First-principles data

[LDA on r2SCAN+rVV10 geometries] a free-standing (110) film of 7 cation layers cut from tetragonal (P42/nmc) ZrO2, indexed on a 3.6 × 3.6 × 5.2 Å cell, bare (remark: not checked against measurements; it may have no barrier to the lower form; only metastable): surface formation energy (mean of both faces) = 2.1 J/m2, energy above the bulk monoclinic (P21/c) polymorph = 552.8 meV per cation, absolute difference in E_vac between the top and bottom surfaces = 0.01 eV
[LDA on r2SCAN+rVV10 geometries] free-standing (100) slab of cubic (Fm-3m) HfO2 with 6 cation layers, both faces clean, not allowed to lower its symmetry (remark: not checked against measurements; keeps its phase only while its symmetry is held): surface formation energy (mean of both faces) = 2.8 J/m2, energy above the bulk monoclinic (P21/c) polymorph = 892.6 meV per cation, absolute difference in E_vac between the top and bottom surfaces = 0.00 eV
[PBEsol on r2SCAN+rVV10 geometries] free-standing (001) slab of monoclinic (P21/c) Hf0.5Zr0.5O2 with 6 cation layers, interleaved Hf and Zr planes, top and bottom surfaces each with 1 HCl adsorbed per 27 Å² cell (remark: not checked against measurements): surface formation energy (mean of both faces, relative to the crystal and free HCl at 0 K) = 0.5 J/m2, energy above the monoclinic bulk (space group P21/c), with HCl referenced to the free molecule at 0 K = 127.9 meV per cation, ΔE_bulk of the parent phase relative to the m-phase (P21/c) = 0.1 meV per cation, ΔE per adsorbed HCl with respect to the clean film (negative when adsorption is favored) = -1.922 eV
[PBEsol on r2SCAN+rVV10 geometries] freestanding Al2O3 thin film with (001) surfaces and 6 cation layers derived from the bulk θ structure (C2/m), indexed on a 11.8 × 2.9 × 5.6 Å cell, 2×1 cell, with 1 × (O replaced by 2 Cl) on each face per 34 Å² cell (remark: not checked against measurements): surface formation energy (mean of both faces, relative to the crystal and free HCl and H2O at 0 K) = 1.1 J/m2, energy relative to the bulk α (corundum, R-3c) phase and free HCl and H2O at 0 K = 282.5 meV per cation, energy of the crystal that it was cut from relative to the bulk α (corundum, R-3c) phase = 94.7 meV per cation, total-energy change per oxygen atom of the bare film replaced by 2 Cl, with uptake of HCl and release of H2O (exothermic if negative) = -2.764 eV, absolute difference in E_vac between the top and bottom surfaces = 0.00 eV